We ran HISS on Hf-site Ir in m-HfO2 (net spin 3 μB at charge +2 and 2 μB at charge +1, in a metastable form at charge +1) (remark: the spin is unsure) and found that its generalized coordinate change ΔQ, charge states +2/+1 is 1.98 amu^½ Å and its max. atomic displacement, +2/+1 is 0.15 Å.